DFT results

Σ97 (978)[11-2] symmetric tilt grain boundary in bcc Mo | r2SCAN | minimum Mo-Mo distance 2.40 Å